First-principles data

crystal & case & functional & remark & result \\
\hline
am-InGaZnO$_4$ & Zn atom (neighbours O at 1.93, 1.99, 2.05 and 2.08 Å; H at 1.74 Å; nearest metal Zn at 3.09 Å; 1.74 Å from the defect) at an O vacancy holding two H (charge +1; as two H on metals; the missing O was bonded to 2 In, 1 Ga and 1 Zn; nearest metals In at 2.1 Å, Zn at 2.2 Å, Ga at 2.3 Å, In at 2.7 Å and Zn at 3.1 Å) & LAK on r²SCAN geometries & a learned potential made the glass; the structure isn't a minimum in HSE06; this form is never the stable one in HSE06 & s-orbital spin population in the atom's PAW sphere -0.012 electrons; l = 1 projected spin population in the atom's PAW augmentation sphere 0.000 electrons; n$_d$↑ − n$_d$↓ in the atom's PAW sphere 0.086 electrons \\
H-free a-SiO_xC_y with 9 at.% C (cell composition Si$_{42}$C$_{10}$O$_{64}$) & one NH3 molecule, saddle-point configuration at one model cell's migration bottleneck, inside a ring containing 14 Si, 2 C and 12 O, centre 2.97 Å from the nearest atom of the guest-free glass, minimum guest–host distance 2.45 Å (H–O) & r²SCAN+rVV10 & the glass is a bond-switching model; for the intact gas, which may also react with the glass; a lower path may be missing & ω$_{harm}$ of the guest (7th highest mode, fixed host) 250 1/cm; ω$_{harm}$ of the guest (8th highest mode, fixed host) 160 1/cm; ω$_{harm}$ of the guest (9th highest mode, fixed host) 150 1/cm; ω$_{harm}$ of the guest (10th highest mode, fixed host) 90 1/cm \\
the gas-phase silylation Ti(N(CH3)2)2Cl2 + SiH4 → Ti(N(CH3)2)2(SiH3)Cl + HCl & - & ωB97X-D3(BJ) & - & Δ$_r$S(298 K, 1 bar) 9.3 J/(mol K); zero-point energy correction to the reaction enthalpy -4.1 kJ/mol \\
(101)-oriented alpha-cristobalite SiO$_2$ with 4.9 Q3 Si-OH surface sites per nm² & band of the bend of OH bonded to Si (the 2nd highest in wavenumber of 3 such; one mode per cell) at the reacting site after the step O-H* + HfCp(NMe2)3 → O-Hf(C5H5)(NMe2)2* + HNMe2, 1.6 nm² per periodic cell & r²SCAN+rVV10 & not checked against measurements; the product may have lower forms & infrared intensity I$_⊥$ (per cell, field perpendicular to the surface plane) 1.5 km/mol \\
Al(CH3)2I adsorbed on Al-terminated Al3Ta(110) & - & rev-vdW-DF2 & this method missed its lab check on binding energies; some starts fell apart, so it may be short-lived & adsorption Gibbs free energy ΔG$_{ads}$(T, p) at T = 200 °C and p = 10 Pa, harmonic approximation -0.20 eV; adsorption Gibbs free energy ΔG$_{ads}$(T, p) at T = 300 °C and p = 10 Pa, harmonic approximation 0.08 eV; adsorption Gibbs free energy ΔG$_{ads}$(T, p) at T = 400 °C and p = 10 Pa, harmonic approximation 0.36 eV \\
gas-phase ion-pair formation e⁻ + BCl2(acac) → BCl2⁺ + acac⁻ + e⁻ & acac: acetylacetonato & PBE0-D3(BJ)//ωB97X-D3(BJ) & not checked against measurements & 0 K thermochemical threshold energy 10.40 eV \\
gas-phase reaction Si(CH3)2(N(CH3)2)2 + SiH(OSiH3)3 → SiH(CH3)2(N(CH3)2) + Si(OSiH3)3(N(CH3)2) & second reactant: a molecular model of a hydride; surface modeled: silica & PW6B95-D3(BJ)//ωB97X-D3(BJ) & not checked against measurements & enthalpy of the singlet transition state relative to the separated reactants at 298 K 88.2 kJ/mol \\
GeS$_2$ in non-crystalline form & reaction S-S + HF → S-F + H-S of one molecule with one S-S bond, at one 2.05 Å bond picked for a low transition state and as typical, with the attacked S bonded to 1 S and 1 Ge, and the leaving S to 1 S and 1 Ge at an angle of 100° to the bond & rev-vdW-DF2 on r²SCAN+rVV10 geometries & the same calculation in r2SCAN+rVV10 missed its lab check on reaction energies; a learned potential made the glass & ΔE$_{rxn}$ (vs. free molecule + empty glass, negative = favourable) 1.21 eV \\